formula; case; method; remark; result
amorphous SiO2 surface bearing 4.1 OH groups per nm²; "reaction O-[C3H9Si]* + Cu(hfac)2 → O-Cu(hfac)* + [C3H9Si]hfac (Cu(hfac)2 = bis(hexafluoroacetylacetonato)copper) at a full inhibitor layer of (dimethylamino)trimethylsilane (bound by SiMe3(NMe2) + H* → SiC3H9* + C2H7N; 2.8 per nm²), A = 1.45 nm² per cell"; rev-vdW-DF2//r²SCAN+rVV10; "not checked against measurements; crowded by its periodic images; one patch of a glass that a learned potential made; the slab has a lower form"; barrier height measured from the adsorbed state 2.70 eV
amorphous HfO2 slab terminated by 6.7 F per nm²; reaction F* + HfCp(NMe2)3 → NMe2* + Hf(C5H5)F(NMe2)2 (HfCp(NMe2)3 = (cyclopentadienyl)tris(dimethylamido)hafnium), A = 1.19 nm² per cell; rev-vdW-DF2//r²SCAN+rVV10; "not checked against measurements; one patch of a glass that a learned potential made; the slab has a lower form"; "reaction energy before product desorption, relative to the separated reactants -1.30 eV; overall energy change of reaction from isolated reactants to isolated products -0.19 eV; by-product desorption energy 1.11 eV"
clean W(110) surface; "HfCl4 adsorbed on a full inhibitor layer of pinacolborane (bound by HBpin → BC6H12O2* + ½ H2; 2.7 per nm²), less one molecule per cell,, A = 1.48 nm² per cell"; r²SCAN+rVV10; "not checked against measurements; the inhibitors move aside, over an unknown barrier"; molecular E_ads, negative for exothermic adsorption -3.06 eV
TiN (100), bare; "reaction C4H10O3P* + H2O → BuPO3H2 + OH* at a full inhibitor layer of butylphosphonic acid (bound by BuPO3H2 → PC4H10O3* + ½ H2; 5.6 per nm²), A = 1.78 nm² per cell"; rev-vdW-DF2//r²SCAN+rVV10; "r2SCAN+rVV10 missed its lab check on layers' densities and losses; a higher saddle may lie on the way; its electronic state is in doubt"; barrier height measured from the adsorbed state 1.75 eV